* BaSr3SnGe3 (Pmm2): r2SCAN+SOC density of states N(E) averaged over approximately E_F ± 0.2 eV 0.301 states/eV per atom